HSE run on NaKHgTe (F-43m) finished: formation energy per atom = -0.76 eV/atom
HSE run on MoRu (#59) (remark: doubtful: it includes the strain energy of another functional's geometry) finished: formation energy per atom = 0.16 eV/atom
SCAN+rVV10 run on TaIrNi (#194) finished: formation energy per atom = -0.56 eV/atom
OFR2 run on TaNb2Sb3 (Imm2) (remark: doubtful: it includes the strain energy of another functional's geometry) finished: formation energy per atom = -0.14 eV/atom
SCAN run on cubic perovskite barium metasilicate (#221) finished: formation energy per atom = -2.81 eV/atom; vs measured: BaSiO3 (P212121): formation enthalpy -1620.5 kJ/mol (298 K)
HSE run on BaSrPtO3 (#12) finished: formation energy per atom = -2.08 eV/atom
AM05 run on BaB2PbO6 (#148) (remark: doubtful: it includes the strain energy of another functional's geometry) finished: formation energy per atom = -2.09 eV/atom
vdW-DF2 run on La2Rh3Ge (#166) finished: formation energy per atom = -0.79 eV/atom
HSE run on Ge5S2Se6Te2 (P3m1) (remark: doubtful: it includes the strain energy of another functional's geometry) finished: formation energy per atom = -0.02 eV/atom
PET-OMAD-S (machine-learned potential) run on Ru3Ti2Al (#164) finished: formation energy per atom = -0.79 eV/atom
AM05+SOC run on MgCdSeTe (#9) (remark: doubtful: it includes the strain energy of another functional's geometry) finished: formation energy per atom = -0.73 eV/atom
DFT-LDA run on WReTe4 (#160) finished: formation energy per atom = 0.07 eV/atom
optB88-vdW run on AlSiP (#160) (remark: doubtful: it includes the strain energy of another functional's geometry) finished: formation energy per atom = -0.45 eV/atom
mBEEF run on TaMoW2 (Fm-3m) finished: formation energy per atom = -0.09 eV/atom
optB88-vdW run on ScCuO2 (#113) finished: formation energy per atom = -2.42 eV/atom
GGA-PBEsol run on SrLaN4 (#5) finished: formation energy per atom = -0.83 eV/atom